Calculated properties

Task: estimate the PW6B95-D3(BJ)//ωB97X-D3(BJ) result for gas-phase ligand exchange between SiF4 and GeH4 to form SiHF3 and GeH3F (remark: not checked against measurements).
Answer: activation enthalpy at 298 K (from separated reactants, singlet path) 182.1 kJ/mol

Q: What does ωB97M-V//ωB97X-D3(BJ) give for the gas-phase oxidative addition WCp2 + HBr → WHCp2Br (remark: this method missed its lab check on activation energies; strong spin-orbit coupling is left out)?
A: The activation enthalpy at 298 K (from separated reactants, singlet path) is 24.8 kJ/mol.

Task: estimate the ωB97M-V//ωB97X-D3(BJ) result for the gas-phase insertion SiCl4 + SiHCl → SiHCl2SiCl3 (remark: this method missed its lab check on activation energies).
Answer: activation enthalpy at 298 K (from separated reactants, singlet path) 18.9 kJ/mol

Task: estimate the PBE0-D3(BJ)//ωB97X-D3(BJ) result for the gas-phase addition Mo((CH3)3CN)2Cl2 + SiH4 → MoH(SiH3NC(CH3)3)((CH3)3CN)Cl2 (remark: not checked against measurements).
Answer: activation enthalpy at 298 K (from separated reactants, singlet path) 64.7 kJ/mol

Task: estimate the r2SCAN-D4//ωB97X-D3(BJ) result for gas-phase ligand exchange between SnH2(CH3)2 and SiH4 to form SnH3(CH3) and SiH3CH3 (remark: not checked against measurements).
Answer: activation enthalpy at 298 K (from separated reactants, singlet path) 250.4 kJ/mol

Task: estimate the CCSD(T)//ωB97X-D3(BJ) result for the gas-phase reaction Al(CH3CH(CH3)O)(CH3)(OH) + H2O → Al(CH3CH(CH3)O)(OH)2 + CH4 (remark: the same calculation in ωB97M-V missed its lab check on activation energies).
Answer: activation enthalpy at 298 K (from separated reactants, singlet path) 0.9 kJ/mol

Q: What does ωB97M-V//ωB97X-D3(BJ) give for the gas-phase ligand-transfer reaction between CrO2Cl2 and SiH3N(CH3)2 that yields CrO2(N(CH3)2)Cl and SiH3Cl (remark: not checked against measurements)?
A: The activation enthalpy at 298 K (from separated reactants, singlet path) is 24.8 kJ/mol.

Q: What does PBE0-D3(BJ)//ωB97X-D3(BJ) give for the gas-phase reaction Cu(dmap)2 + H → Cu(CH3N(CH3)CH2C(CH3)O)(dmap) + H2 (dmap: 1-dimethylamino-2-propoxide) (remark: the same calculation in ωB97M-V missed its lab check on activation energies; spin-contaminated)?
A: The activation enthalpy at 298 K (from separated reactants, singlet path) is -9.7 kJ/mol.